Simulation summary

DFT (r2SCAN) run on B1 AlAs, neutral As antisite on the Al site, 54-atom supercell finished: mean density of states in a window of roughly ±0.4 eV centred on EF = 0.327 states/eV per atom